Calculations on Si (Ia-3) (+1.2% uniaxial strain along [111]) with DFT (PBEsol) (remark: without LO-TO splitting) yield an ω_max(Γ) of 451 1/cm. Measurements on unstrained Si (Fd-3m) find a highest zone-centre phonon of 520 cm⁻¹ (Raman scattering).
Calculations on HgSnBi2 (I-42d) with DFT (PBEsol) (remark: without LO-TO splitting) yield an ω_max(Γ) of 144 1/cm.
Calculations on TaBa2O4 (I4/mmm, tetragonal) (pressure: 6 GPa) with SevenNet-0 (machine-learned potential) (remark: without LO-TO splitting) yield an ω_max(Γ) of 534 1/cm.
With HSE06 hybrid DFT, we obtain for IrY2Si (Amm2, orthorhombic) (+2% strain applied along the [001] axis) (remark: without LO-TO splitting) an ω_max(Γ) of 335 1/cm.
With SevenNet-0 (machine-learned potential), we obtain for Zr2BaNaO6 (P4/mmm, tetragonal) (remark: without LO-TO splitting) an ω_max(Γ) of 686 1/cm.
Calculations on Al4CO4 (Cmc2_1, orthorhombic) (+0.75% strain applied along the [001] axis) with CHGNet 0.3.0 (machine-learned potential) (remark: without LO-TO splitting) yield an ω_max(Γ) of 793 1/cm.
Calculations on Sc4AsSe3 (Cmmm, orthorhombic) with vdW-DF2 (remark: without LO-TO splitting) yield an ω_max(Γ) of 230 1/cm.
Calculations on Mg3RbCs2H9 (R-3m, rhombohedral) with MACE-MPA-0 (machine-learned potential) (remark: without LO-TO splitting) yield an ω_max(Γ) of 1249 1/cm.